DFT results

When the reaction H* + H* → H2(g) (recombinative desorption) at the two atoms of one dimer (Ge-H and Ge-H) on otherwise clean Ge(001)-2×1 under +1.5% in-plane strain (2.64 nm² cell) is calculated with RPBE//r2SCAN+rVV10 (remark: r2SCAN+rVV10 missed its lab check on barriers), the activation barrier is 1.76 eV and the reverse reaction barrier relative to the adsorbed product state is 1.04 eV.

When the reaction C6H4N3* + H2 → benzotriazole + H* at a full inhibitor layer of benzotriazole (bound by benzotriazole + OH* → C6H4N3* + H2O; 2.1 per nm²) on amorphous SiO2 with 4.1 OH per nm² (1.45 nm² cell) is calculated with HSE06-D3(BJ)//r2SCAN+rVV10 (remark: r2SCAN+rVV10 missed its lab check on layers' densities and losses; one patch of a glass that a learned potential made; the slab has a lower form), the activation barrier from the adsorbed state is 1.55 eV, the transition-state energy referenced to the reactants at infinite separation is 1.46 eV, the E(adsorbed products) − E(separated reactants) is 0.05 eV, the net reaction energy with reactants and products at infinite separation is 0.94 eV and the desorption energy of the gaseous by-product is 0.89 eV.

We ran rev-vdW-DF2//r2SCAN+rVV10 on the ligand transfer F* + AlCl(CH3)2 → CH3* + AlFCl(CH3), which hands CH3 to a top Hf atom (originally bonded to 5 F and 3 O; already with 1 CH3 in place of as many F) on F-terminated m-HfO2(-111) (18.3 F nm⁻²) (1.31 nm² cell) (remark: r2SCAN+rVV10 missed its lab check on barriers; a higher saddle may lie on the way; a lower path may exist; a surface atom is also pulled from its site; the barrier may be largely the molecule's release from another site; the starting surface has a lower form; the surface is metastable, as it has a lower form; this method's largest rise lies between other states) and found that its activation energy from the adsorbed state is 1.12 eV, its energy of the TS referenced to the separated reactants is -0.10 eV and its activation energy of the reverse reaction, measured from the adsorbed products is 0.93 eV.

We ran r2SCAN+rVV10 on the reaction MoCp2H2 → C10H11Mo* + H* (by C-H scission; MoCp2H2 = bis(cyclopentadienyl)dihydridomolybdenum) on pristine Pt(111) (1.07 nm² cell) (remark: this method missed its lab check on barriers; its electronic state is in doubt; the adsorbed molecule has a nearly broken bond) and found that its activation barrier from the adsorbed state is 0.82 eV.

When the reaction N-H* + PH3 → N-PH2* + H2 on amorphous Si3N4 with surface densities of 4.3 NH2 and 4.3 NH per nm² (1.16 nm² cell) is calculated with ωB97M-V//r2SCAN+rVV10 (remark: r2SCAN+rVV10 missed its lab check on barriers; its edge-sharing tetrahedra may be unusually reactive; one patch of a glass that a learned potential made; the slab has a lower form), the activation barrier from the adsorbed state is 2.51 eV and the transition-state energy referenced to the reactants at infinite separation is 2.15 eV.

We ran rev-vdW-DF2//r2SCAN+rVV10 on the reaction Ga(CH3)3(g) → Ga(CH3)2* + CH3* (dissociative adsorption) at the two atoms of one dimer (bare As and bare As) on clean GaAs(001) with the β2(2×4) reconstruction (the dimer is a top one, 2.55 nm² cell) (remark: r2SCAN+rVV10 missed its lab check on barriers; a barrierless path may exist) and found that its activation energy from the adsorbed state is 1.28 eV, its apparent barrier referenced to separated reactants is 0.76 eV, its activation energy of the reverse reaction is 1.76 eV and its overall activation energy, largest rise from any state to a later one is 1.28 eV.

When the reaction SiH2CH3* → SiH* + CH4(g) (elimination from an adsorbed fragment; the group's CH3 leaves with one of its own H atoms) at two bonded surface atoms (Si-SiH2CH3 and Si-H) on H/Si(110) surface, H-covered everywhere but the reaction site (1.25 nm² cell) is calculated with ωB97M-V//r2SCAN+rVV10 (remark: not checked against measurements), the energy barrier measured from the start of the path is 2.94 eV and the reverse reaction barrier relative to the adsorbed product state is 1.10 eV.

We ran r2SCAN+rVV10 on the reaction Si2H6(g) → SiH3* + SiH3* (dissociative adsorption) at the two atoms of one dimer (bare Si and bare Si) on otherwise H-covered Si0.5Ge0.5(001)-2×1, strained to the lattice of Si (−2.0%) (2.36 nm² cell) (remark: this method missed its lab check on barriers; a lower path may exist; one random arrangement of the alloy) and found that its activation energy from the adsorbed state is 0.59 eV, its apparent barrier referenced to separated reactants is 0.14 eV, its activation energy of the reverse reaction is 2.78 eV and its overall activation energy, largest rise from any state to a later one is 0.59 eV.

We ran ωB97M-V//r2SCAN+rVV10 on the reaction O-H* + Hf(MeCp)2Me(OMe) → O-Hf(MeCp)2Me* + MeOH (Hf(MeCp)2Me(OMe) = methoxo(methyl)bis(methylcyclopentadienyl)hafnium) on amorphous Ta2O5 surface with an OH density of 4.7 nm⁻² (1.27 nm² cell) (remark: r2SCAN+rVV10 missed its lab check on barriers; one patch of a glass that a learned potential made; the adsorbed molecule has a nearly broken bond; the slab has a lower form) and found that its activation barrier from the adsorbed state is 0.86 eV.

When the etch step CH3F(g) → CH3 (on 1 O) + F (on 2 In) (CH3F breaking its C-F bond) on clean bixbyite-type In2O3(111) (1.78 nm² cell) is calculated with HSE06-D3(BJ)//r2SCAN+rVV10 (remark: not checked against measurements), the activation energy from the adsorbed state is 1.89 eV, the ΔE‡ measured from the separated reactants is 1.32 eV and the reverse barrier height is 3.36 eV.

When the reaction Ru(EtCp)2 → C14H17Ru* + H* (by C-H scission, on the surface's metal atoms; Ru(EtCp)2 = bis(ethylcyclopentadienyl)ruthenium) at a full inhibitor layer of hexanethiol (bound by HexSH → C6H13S* + ½ H2; 5.6 per nm²) on pristine TiN(100) (1.78 nm² cell) is calculated with rev-vdW-DF2//r2SCAN+rVV10 (remark: not checked against measurements; from a constrained structure, not a true saddle; its electronic state is in doubt), the activation barrier from the adsorbed state is 7.25 eV.

When the ligand transfer F* + Hacac → acac* + HF, which hands acac to the added Al atom (originally bonded to 5 F) on (01-12) face of α-AlF3 after addition of one AlF3 formula unit (1.92 nm² cell) is calculated with RPBE//r2SCAN+rVV10 (remark: r2SCAN+rVV10 missed its lab check on barriers; a higher saddle may lie on the way; a lower path may exist; the barrier may be largely the molecule's release from another site; the saddle may be that of another motion; this method's largest rise lies between other states), the activation energy from the adsorbed state is 1.34 eV, the energy of the TS referenced to the separated reactants is 0.42 eV, the activation energy of the reverse reaction, measured from the adsorbed products is 0.41 eV and the overall barrier including desorption (largest rise from any state to a later one) is 1.41 eV.

We ran HSE06-D3(BJ)//r2SCAN+rVV10 on the ligand transfer F* + TiCl4 → Cl* + TiFCl3, which hands Cl to a top La atom (originally bonded to 9 F) on LaF3(0001) facet (1.33 nm² cell) (remark: r2SCAN+rVV10 missed its lab check on barriers; a higher saddle may lie on the way; other bonds change too; the saddle may be that of another motion) and found that its activation energy from the adsorbed state is 0.34 eV, its energy of the TS referenced to the separated reactants is -1.09 eV, its activation energy of the reverse reaction, measured from the adsorbed products is 0.68 eV and its overall barrier including desorption (largest rise from any state to a later one) is 1.33 eV.

When the reaction H2 → H* + H* on clean NiSi(010) facet (space group No. 62 in the Pnma setting, shortest lattice vector b) (1.13 nm² cell) is calculated with optB88-vdW//r2SCAN+rVV10 (remark: r2SCAN+rVV10 missed its lab check on barriers; the slab has a lower form), the activation barrier from the adsorbed state is 0.44 eV and the transition-state energy referenced to the reactants at infinite separation is 0.34 eV.

We ran optB88-vdW//r2SCAN+rVV10 on the reaction AlCl3 → AlCl2* + Cl* on pristine Cu(111) (0.88 nm² cell) (remark: r2SCAN+rVV10 missed its lab check on barriers) and found that its activation barrier from the adsorbed state is 0.24 eV and its transition-state energy referenced to the reactants at infinite separation is -1.03 eV.

When the reaction O-H* + SnMe(NMe2)3 → O-SnMe(NMe2)2* + HNMe2 (first ligand exchange) on hydroxylated (010) surface of β-Ga2O3 with terminal and bridging OH densities of 5.8 and 5.8 nm⁻², respectively (1.37 nm² cell) is calculated with rev-vdW-DF2//r2SCAN+rVV10 (remark: r2SCAN+rVV10 missed its lab check on barriers; a barrierless path may exist), the activation energy from the adsorbed state is 0.44 eV, the apparent barrier referenced to separated reactants is -0.68 eV, the reverse reaction barrier relative to the adsorbed product state is 0.88 eV and the overall energy barrier including desorption (largest rise from any state to a later one) is 0.89 eV.

We ran rev-vdW-DF2//r2SCAN+rVV10 on the reaction Cl* + H* → HCl(g) (recombinative desorption) at the two atoms of one dimer (Si-Cl and Si-H) on otherwise clean Si0.25Ge0.75(001)-2×1 with its in-plane lattice constant fixed to that of Si (strain −3.0%) (2.36 nm² cell) (remark: r2SCAN+rVV10 missed its lab check on barriers; one random arrangement of the alloy; the saddle may be that of another motion) and found that its activation barrier is 2.25 eV, its activation energy of the reverse reaction starting from an intermediate is 1.07 eV and its overall energy barrier including desorption (largest rise from any state to a later one) is 2.52 eV.

When the reaction H* + H* → H2(g) (recombinative desorption) at two neighbouring top atoms (Ga-H and Ga-H) on H-covered GaN(0001), strained by +3.0% in its plane (H on three top atoms in four, 1.11 nm² cell) is calculated with rev-vdW-DF2//r2SCAN+rVV10 (remark: r2SCAN+rVV10 missed its lab check on barriers), the activation barrier is 2.28 eV and the reverse reaction barrier relative to the adsorbed product state is 0.28 eV.

We ran r2SCAN+rVV10 on the reaction Sb (second layer) + Si (top layer) → Sb (top layer) + Si (second layer) (direct exchange between the top two layers; the two bonded atoms swap places directly, with no adatom or vacancy to help) on clean strained Si(001)-(2×1), ε_∥ = −3.0% (2.22 nm² cell) (remark: not checked against measurements) and found that its activation barrier is 0.53 eV, its activation energy of the reverse reaction is 1.88 eV and its overall activation energy, largest rise from any state to a later one is 0.53 eV.

We ran HSE06-D3(BJ)//r2SCAN+rVV10 on the reaction O-H* + Ru(cymene)(chd) → O-Ru(cymene)(chd·H)* (Ru(cymene)(chd) = (1,3-cyclohexadiene)(p-cymene)ruthenium) on amorphous Al2O3 surface with an OH density of 7.2 nm⁻² (1.11 nm² cell) (remark: r2SCAN+rVV10 missed its lab check on barriers; a lower path may exist; crowded by its periodic images; includes a surface proton's move; one patch of a glass that a learned potential made; the saddle may be that of another motion; the slab has a lower form) and found that its activation barrier from the adsorbed state is 1.11 eV.

We ran r2SCAN+rVV10 on the reaction MoOCl4 → MoOCl3* + Cl* (dissociative adsorption) on bare Ir(111) (1.02 nm² cell) (remark: this method missed its lab check on barriers; a higher saddle may lie on the way; a lower path may exist; the saddle covers only a later part of the step) and found that its energy barrier measured from the start of the path is 0.02 eV, its apparent barrier referenced to separated reactants is -3.41 eV and its activation energy of the reverse reaction is 0.42 eV.

When the reaction Hf(MeCp)2Me2 → Hf(MeCp)2Me* + Me* (Hf(MeCp)2Me2 = dimethylbis(methylcyclopentadienyl)hafnium) on hydroxylated ZrO2(-111) in the monoclinic phase, with 4.5 bridging OH/nm² (1.33 nm² cell) is calculated with rev-vdW-DF2//r2SCAN+rVV10 (remark: r2SCAN+rVV10 missed its lab check on barriers), the activation barrier from the adsorbed state is 0.64 eV and the transition-state energy referenced to the reactants at infinite separation is -0.28 eV.

We ran rev-vdW-DF2//r2SCAN+rVV10 on the reaction OctPO3H2 → C8H18O3P* + H* (by O-H scission; OctPO3H2 = octylphosphonic acid) on pristine Ru(0001) (1.57 nm² cell) (remark: r2SCAN+rVV10 missed its lab check on barriers; crowded by its periodic images) and found that its activation barrier from the adsorbed state is 0.32 eV and its transition-state energy referenced to the reactants at infinite separation is -1.55 eV.

When the reaction H* + H* → H2(g) (recombinative desorption) at two neighbouring top atoms (B-H and Ga-H) on hydrogen-terminated GaN(0001) surface (H on three top atoms in four, 1.05 nm² cell) is calculated with HSE06-D3(BJ)//r2SCAN+rVV10 (remark: r2SCAN+rVV10 missed its lab check on barriers), the activation barrier is 2.20 eV and the reverse reaction barrier relative to the adsorbed product state is 0.43 eV.